DFT results

Calculations on ordered Zn0.25Hg0.75S0.5Te0.5 (space group P3m1) with SevenNet-0 (machine-learned potential) (remark: doubtful: the cell and its end members may not have kept one structure) yield an energy of mixing ΔE_mix (reference states: Zn2STe and Hg2STe, both in space group P3m1) of 1.818 meV atom⁻¹.